First-principles data

| crystal | symmetry | method | result |
|---|---|---|---|
| CuWO<sub>4</sub> (copper tungstate) | P-1 | r²SCAN | nearest neighbours (W–O) 1.74 Å; nearest neighbours (Cu–O) 1.91 Å |
| BiPO<sub>4</sub> (bismuth phosphate) | P2<sub>1</sub>/m | r²SCAN | nearest neighbours (P–O) 1.53 Å; nearest neighbours (Bi–O) 2.18 Å |
| SrBi<sub>2</sub>Nb<sub>2</sub>O<sub>9</sub> (strontium bismuth niobate) | Cmc2<sub>1</sub> | r²SCAN | nearest neighbours (Nb–O) 1.88 Å; nearest neighbours (Bi–O) 2.16 Å; nearest neighbours (Sr–O) 2.53 Å |
| InTaS<sub>2</sub> | P-6m2 | r²SCAN | nearest neighbours (Ta–S) 2.46 Å; nearest neighbours (In–S) 2.85 Å |